Calculated properties

* amorphous SiO2 surface model (OH coverage = 4.1 nm⁻²), band of the bend of OH bonded to Si (the highest in wavenumber of 3 such; one mode per cell) at the reacting site before the step O-H* + (O)2Hf(C5H5)(NMe2)* → (O)3Hf(C5H5)* + HNMe2 (earlier: HfCp(NMe2)3 binds at O-H and loses NMe2 as HNMe2, then the grafted group loses NMe2 as HNMe2 to another O-H), 1.5 nm² cell: r²SCAN+rVV10 (remark: one small patch, and a learned potential made the glass) proportion of the band due to the named motion 80 %